1. hexagonal Ba1 Pb1 Se2 (P6_3/mmc): MACE-MPA-0 (machine-learned potential) heat of formation -1.3 eV/atom
2. monoclinic Na2 O7 P2 Pt2 S1 (Cm): r2SCAN heat of formation -1.6 eV/atom